Computed values

Within PBEsol ΔSCF on HSE06 geometries, a Si atom (bonded to 4 O at 1.59 to 1.82 Å; 2.9 Å from the defect's centre; 6.1 Å into the amorphous SiO2 from the other interface) at an O vacancy (charge +2; 4.6 Å into the amorphous SiO2 from the interface) in a stack of orthorhombic Hf0.5Zr0.5O2(100) film on an amorphous SiO2 substrate (remark: atoms' shifts narrowly missed their lab check; one small model of the interface; the alloy is an ordered stand-in; atoms move off their sites; the frozen core made Si's shifts 12% too large in test molecules) is found to have a final-state contribution to the Si 2p core-level shift relative to the mean line inside defect-free amorphous SiO2 of -0.05 eV. Within PBEsol ΔSCF on HSE06 geometries, a Si atom (bonded to 2 Si at 2.35 Å and 1 Ge at 2.55 Å; 2.0 Å from the defect's centre; 7.9 Å into the Si0.75Ge0.25 from the interface) at a Si vacancy (charge 0; 8.9 Å into the Si0.75Ge0.25 from the interface) in a stack of SiO2/Si0.75Ge0.25(001) stack with the Si0.75Ge0.25 coherently strained to silicon (remark: atoms' shifts narrowly missed their lab check; one small model of the interface; the alloy is an ordered stand-in; the frozen core made Si's shifts 12% too large in test molecules) is found to have a total Si 2p BE shift minus its initial-state part (ref. mean line inside defect-free Si0.75Ge0.25) of -0.44 eV.